Simulation summary

r2SCAN predicts that BGaZr<sub>4</sub> (P4/mcc, no. 124) (5 GPa) has a lattice constant a of 6.318 Å, a lattice constant c of 5.335 Å, a density of 6.946 g/cm³, a mean distance to the nearest neighbour of 2.617 Å, a shortest distance from Ga to its first shell of neighbours of 2.668 Å and a longest distance from Ga to its first shell of neighbours of 2.842 Å.

r2SCAN+rVV10 predicts that CuRuTi (I4mm, no. 107) has a density of states within about 0.2 eV of the Fermi level of 0.845 states/eV per atom and a mean Fermi velocity of 2.514 10⁵ m/s.

MGGAC gives AgSn5Sb4 (I4/mmm) a density of states within about 0.2 eV of the Fermi level of 0.477 states/eV per atom.

PBEsol gives MnCoF6 (R-3) (remark: not the ground state) a bulk modulus of 30 GPa.

vdW-DF2 predicts that WAlSe4 (Pmmm) (remark: doubtful: it includes the strain energy of another functional's geometry) has a formation energy of -0.24 eV/atom.

MACE-MPA-0 (machine-learned potential) predicts that AgCl<sub>6</sub>CsRu (P312, no. 149) (remark: without LO-TO splitting) has a highest zone-center phonon of 304 cm-1.

LDA gives TiFe6Ge4Si2 (P6/mmm) a magnetic moment of 0.00 μB/atom.

vdW-DF2 predicts that alpha-tin monoselenide (Pnma, no. 62) ([010], [001] shear strain component = +3.38%) has an electron effective mass of 0.22 m_e.